Computed values

DFT (PBE) gives AlGa$_3$P$_3$As [Amm2, orthorhombic] (remark: doubtful: it includes the strain energy of another functional's geometry) an energy of mixing from Ga4P3As and Al4P3As in the Amm2 structure of -2.114 meV/atom.
PBEsol0 gives Al$_3$GaP$_3$As [Amm2, orthorhombic] (remark: doubtful: it includes the strain energy of another functional's geometry) an energy of mixing from Ga4P3As and Al4P3As in the Amm2 structure of -1.655 meV/atom.